compound & space group & system & method & remark & result \\
\hline
intermetallic LaAg$_2$Zn$_2$(1 0 0) surface & #139 & thickness t = 8.5 Å & LDA & doubtful & density of states within about 0.2 eV of the Fermi energy 0.653 states/eV per atom \\
FeIr4Zn & P4/mmm & (110) surface, 7.6 Å film & r2SCAN & not the ground state & density of states within about 0.2 eV of the Fermi energy 0.953 states/eV per atom; spin polarisation near the Fermi level -3.08 %; largest single-site spin moment (m$_{max}$) 3.359 Bohr magnetons \\
TiNb3 & Fm-3m & (110) surface, 4.6 Å film & r²SCAN+SOC & - & density of states within about 0.2 eV of the Fermi energy 1.426 states/eV per atom \\
intermetallic Zr$_2$TiCu(1 1 0) surface & #123 & thickness t = 6.5 Å & r2SCAN & - & density of states within about 0.2 eV of the Fermi energy 1.383 states/eV per atom \\
iron aluminum silicide Fe$_5$AlSi$_4$ & #123 & (1 0 1) surface, thickness t = 5.4 Å & PBEsol+SOC & - & density of states within about 0.2 eV of the Fermi energy 0.747 states/eV per atom; largest single-site spin moment (m$_{max}$) 2.212 Bohr magnetons; maximum absolute m$_{orb}$ over all atomic sites 0.068 Bohr magnetons \\
intermetallic TiTaFeCo & #216 & - & PBEsol & - & density of states within about 0.2 eV of the Fermi energy 0.842 states/eV per atom; avg. Fermi velocity v$_F$ 3.256 10⁵ m/s; spin polarisation near the Fermi level 42.03 %; G$_{Hill}$ 72.72 GPa; aggregate Young's modulus Y (VRH) 196.0 GPa; C11 316.3 GPa \\
Y3N2 & R-3m & (11-20) surface, 5.2 Å film & HSE06 & - & density of states within about 0.2 eV of the Fermi energy 0.555 states/eV per atom \\
magnesium hafnium arsenide MgHfAs$_2$ & #166 & - & PBEsol & - & density of states within about 0.2 eV of the Fermi energy 0.196 states/eV per atom; avg. Fermi velocity v$_F$ 6.277 10⁵ m/s; G$_{Hill}$ 45.42 GPa; aggregate Young's modulus Y (VRH) 115.6 GPa; C11 152.4 GPa; C12 44.29 GPa \\
lanthanum palladium germanide La$_3$Pd$_3$Ge & #44 & (0 1 0) surface, thickness t = 6.5 Å & r2SCAN & - & density of states within about 0.2 eV of the Fermi energy 0.644 states/eV per atom \\
intermetallic V$_8$Cr(1 0 1) surface & #139 & thickness t = 11.1 Å & r2SCAN & - & density of states within about 0.2 eV of the Fermi energy 1.349 states/eV per atom \\
intermetallic Ru$_3$Co$_2$Ni$_2$(0 1 0) surface & #8 & thickness t = 5.1 Å & HSE06 & doubtful: the run may have ended in a false, metastable or unconverged electronic or spin state & density of states within about 0.2 eV of the Fermi energy 0.375 states/eV per atom; spin polarisation near the Fermi level 0.58 %; largest single-site spin moment (m$_{max}$) 2.354 Bohr magnetons \\
Ca4SnP & P4/mmm & (101) surface, 8.2 Å film & r²SCAN+SOC & - & density of states within about 0.2 eV of the Fermi energy 0.337 states/eV per atom \\
Co3PtNi2 & - & (100) film, about 11 Å thick (on the ordered crystal's own axes) & HSE06 & - & density of states within about 0.2 eV of the Fermi energy 0.317 states/eV per atom; spin polarisation near the Fermi level -21.54 %; largest single-site spin moment (m$_{max}$) 2.202 Bohr magnetons \\
intermetallic Sc$_4$HfAl$_2$(10-11) surface & #166 & thickness t = 4.1 Å & SOGGA & - & density of states within about 0.2 eV of the Fermi energy 1.927 states/eV per atom \\
intermetallic MoPtPd(1 1 0) surface & #44 & thickness t = 11.2 Å & HISS & - & density of states within about 0.2 eV of the Fermi energy 0.552 states/eV per atom \\
SrIrCuZn & R3m & - & HSE06 & - & density of states within about 0.2 eV of the Fermi energy 0.334 states/eV per atom; avg. Fermi velocity v$_F$ 6.466 10⁵ m/s \\
intermetallic Mn$_2$FeGa & - & (110) slab, t ≈ 8 Å, outermost Ga atoms replaced with Sn & r2SCAN & - & density of states within about 0.2 eV of the Fermi energy 0.746 states/eV per atom; spin polarisation near the Fermi level 5.16 %; largest single-site spin moment (m$_{max}$) 3.368 Bohr magnetons \\
intermetallic TiNb$_2$Mo$_3$ & #123 & - & r2SCAN & - & density of states within about 0.2 eV of the Fermi energy 1.090 states/eV per atom \\
nickel bismuth selenide NiBiSe & #198 & (0 0 1) surface, thickness t = 12.3 Å & HSE06 & - & density of states within about 0.2 eV of the Fermi energy 0.318 states/eV per atom \\
intermetallic V$_{10}$Mn(0 0 1) surface & #12 & thickness t = 9.7 Å & r2SCAN & - & density of states within about 0.2 eV of the Fermi energy 1.346 states/eV per atom \\
HfTi4C5 & I4/mmm & (110) surface, 8.7 Å film & HSE06 & - & density of states within about 0.2 eV of the Fermi energy 0.111 states/eV per atom \\
intermetallic V$_8$Ru & #139 & - & HSE06 & - & density of states within about 0.2 eV of the Fermi energy 0.930 states/eV per atom \\
intermetallic Mo$_5$Ir$_4$Rh(1 1 0) surface & #123 & thickness t = 7.7 Å & HSE06 & - & density of states within about 0.2 eV of the Fermi energy 0.709 states/eV per atom \\
Sc3PdNi2 & P4/mmm & (110) surface, 8.9 Å film & r²SCAN+rVV10 & - & density of states within about 0.2 eV of the Fermi energy 0.605 states/eV per atom \\